trigonal Ba2SrS3 (P-3m1); r2SCAN+rVV10; ratio of bulk modulus to shear modulus 1.69; longitudinal sound velocity 4.60 km/s; shear wave velocity 2.65 km/s; Debye sound velocity vD 2.94 km/s; TD 279 K; κL,min 0.56 W m⁻¹ K⁻¹
trigonal AgIrTeO6 (P-31c); r²SCAN; ratio of bulk modulus to shear modulus 2.86; longitudinal sound velocity 4.12 km/s; shear wave velocity 2.01 km/s; Debye sound velocity vD 2.26 km/s; TD 287 K; κL,min 0.83 W m⁻¹ K⁻¹
Sm2Tl (Pmmn); r²SCAN (remark: metallic, and in good metals electrons carry most of the heat); ratio of bulk modulus to shear modulus 2.20; longitudinal sound velocity 3.03 km/s; shear wave velocity 1.61 km/s; Debye sound velocity vD 1.80 km/s; TD 173 K; κL,min 0.36 W m⁻¹ K⁻¹
Chevrel-phase SnMo6Se8; r²SCAN (remark: metallic, and in good metals electrons carry most of the heat); ratio of bulk modulus to shear modulus 2.78; longitudinal sound velocity 3.69 km/s; shear wave velocity 1.82 km/s; Debye sound velocity vD 2.05 km/s; TD 220 K; κL,min 0.53 W m⁻¹ K⁻¹